Computed values

crystal & space group & case & method & remark & result \\
\hline
4H-silicon carbide & - & complex formed by a Si vacancy and an interstitial H atom, at a hexagonal (h) Si lattice site, total spin moment 2 μB in the -1 charge state and 1 μB in the -2 charge state, a metastable rather than ground state in the -2 charge state & HSE06 + one-dimensional multiphonon theory & the spin is unsure; from an extrapolated curve; such values missed their lab check badly, and real capture can be far faster & σ$_n$(T = 300 K) for direct multiphonon capture of an electron at a defect of charge -1 1.9e-19 cm²; σ$_n$(T = 150 K) for direct multiphonon capture of an electron at a defect of charge -1 4e-20 cm²; σ$_n$(T = 450 K) for direct multiphonon capture of an electron at a defect of charge -1 4.7e-19 cm²; nonradiative electron capture coefficient at 300 K, direct multiphonon emission, for a center initially in charge state -1 3.7e-12 cm³/s; thermal activation energy of σ$_n$ near 300 K, electron capture at q = -1 0.06 eV \\
rutile germanium dioxide & - & Ge-site Ag, spin-polarized, total moment 2 μB at charge state -1 and 1 μB at charge state -2 & DD-r²SCAN + one-dimensional multiphonon theory with HSE06 coupling & from an extrapolated curve; such values missed their lab check badly, and real capture can be far faster & σ$_n$(T = 300 K) for direct multiphonon capture of an electron at a defect of charge -1 8.7e-17 cm² \\
bixbyite In2O3 & Ia-3 & N on O's site next to a vacancy of In, on the In site with 6 O neighbours at a mean 2.19 Å, net spin 0 μB at charge +2 and 1 μB at charge +1 & HSE06 + one-dimensional multiphonon theory & it has rearranged away from the named sites; one charge is never the lowest (negative U); the host also self-traps holes; the repulsion is overstated; such values missed their lab check badly, and real capture can be far faster & direct multiphonon hole capture cross-section at 300 K, charge state +1 1.3e-23 cm²; direct multiphonon hole capture cross-section at 450 K, charge state +1 2e-22 cm²; C$_p$ (300 K, direct multiphonon capture, defect charge q = +1 before capture) 6.6e-17 cm³/s; activation energy of the hole capture cross section near 300 K for charge state +1 0.18 eV \\
low quartz (silica) & - & complex formed by Si-site Al and an interstitial F atom, spin-polarized, total moment 1 μB at charge state +1 and 0 μB at charge state 0 & HISS + one-dimensional multiphonon theory with HSE06 coupling & the same atoms are lower as another defect; from an extrapolated curve; such values missed their lab check badly, and real capture can be far faster & direct multiphonon hole capture cross-section at 300 K, charge state 0 4.9e-16 cm² \\
silicon & - & complex formed by a substitutional N impurity and an interstitial C atom, spin-polarized, total moment 1 μB at charge state 0 and 0 μB at charge state -1 & r²SCAN + one-dimensional multiphonon theory with HSE06 coupling & such values missed their lab check badly, and real capture can be far faster & σ$_n$(T = 300 K) for direct multiphonon capture of an electron at a defect of charge 0 1.2e-14 cm² \\
rutile SnO2 & P42/mnm & Re on Sn's site, net spin 1 μB at charge +2 and 2 μB at charge +1 & r²SCAN + one-dimensional multiphonon theory with HSE06 coupling & depends on where the coupling is taken; such values missed their lab check badly, and real capture can be far faster & direct multiphonon hole capture cross-section at 300 K, charge state +1 3.5e-19 cm² \\
cuprite cuprous oxide & - & O-site Cl, spin-polarized, total moment 0 μB at charge state +1 and 1 μB at charge state 0 & HISS + one-dimensional multiphonon theory with HSE06 coupling & it has rearranged away from the named sites; one charge is never the lowest (negative U); one vibration describes it poorly; such values missed their lab check badly, and real capture can be far faster & direct multiphonon hole capture cross-section at 300 K, charge state 0 1.5e-24 cm² \\
gallium arsenide & - & complex formed by a Ga vacancy and an interstitial H atom, spin-polarized, total moment 2 μB at charge state 0 and 1 μB at charge state -1 & HISS + one-dimensional multiphonon theory with HSE06 coupling & the spin is unsure; the carrier changes its orbital on the way; from an extrapolated curve; near or past the s-wave limit, so it only shows fast capture; such values missed their lab check badly, and real capture can be far faster & direct multiphonon hole capture cross-section at 300 K, charge state -1 2.4e-13 cm² \\
rutile titanium dioxide & No. 136 & Ti-site Tc, spin-polarized, total moment 1 μB at charge state +2 and 2 μB at charge state +1 & DD-r²SCAN + one-dimensional multiphonon theory with HSE06 coupling & depends on the cell's size; from an extrapolated curve; other routes probably dominate; such values missed their lab check badly, and real capture can be far faster & σ$_n$(T = 300 K) for direct multiphonon capture of an electron at a defect of charge +2 4.2e-23 cm² \\
θ-alumina & No. 12 & Al-site Hf, Al sublattice position coordinated by 6 O atoms, mean separation 1.93 Å, total spin magnetization 0 μB (charge state +1), 1 μB (charge state 0) & HSE06 + one-dimensional multiphonon theory & from an extrapolated curve; near or past the s-wave limit, so it only shows fast capture; such values missed their lab check badly, and real capture can be far faster & σ$_n$(T = 300 K) for direct multiphonon capture of an electron at a defect of charge +1 2.9e-13 cm²; σ$_n$(T = 150 K) for direct multiphonon capture of an electron at a defect of charge +1 5e-13 cm²; σ$_n$(T = 450 K) for direct multiphonon capture of an electron at a defect of charge +1 2.2e-13 cm²; nonradiative electron capture coefficient at 300 K, direct multiphonon emission, for a center initially in charge state +1 5.5e-06 cm³/s; thermal activation energy of σ$_n$ near 300 K, electron capture at q = +1 -0.02 eV \\
HZO & No. 7 & O-site S, 2Hf+2Zr-coordinated O site (mean 2.19 Å), net spin polarization 0 μB in the +6 charge state and 1 μB in the +5 charge state & HSE06 + one-dimensional multiphonon theory & it has rearranged away from the named sites; one charge is never the lowest (negative U); an unsure charge correction; the carrier changes its orbital on the way; a lower structure may be missing; the host also self-traps holes; the repulsion is overstated; such values missed their lab check badly, and real capture can be far faster & direct multiphonon hole capture cross-section at 300 K, charge state +5 1.2e-24 cm²; direct multiphonon hole capture cross-section at 450 K, charge state +5 1.9e-23 cm²; C$_p$ (300 K, direct multiphonon capture, defect charge q = +5 before capture) 9e-18 cm³/s \\
IGZO & No. 10 & complex formed by Zn-site Al and a Zn vacancy, cation-ordered cell, M = 1 μB at charge 0, M = 0 μB at charge -1 & HSE06 + one-dimensional multiphonon theory & one charge is never the lowest (negative U); the carrier changes its orbital on the way; such values missed their lab check badly, and real capture can be far faster & σ$_n$(T = 300 K) for direct multiphonon capture of an electron at a defect of charge 0 8.2e-18 cm²; σ$_n$(T = 150 K) for direct multiphonon capture of an electron at a defect of charge 0 2.5e-18 cm²; σ$_n$(T = 450 K) for direct multiphonon capture of an electron at a defect of charge 0 1.6e-17 cm²; nonradiative electron capture coefficient at 300 K, direct multiphonon emission, for a center initially in charge state 0 1.9e-10 cm³/s; thermal activation energy of σ$_n$ near 300 K, electron capture at q = 0 0.05 eV \\